Computed values

Within BEEF-vdW, UAu2Si2 in P4/nmm (remark: not the ground state) is found to have a formation enthalpy of -0.17 eV per atom.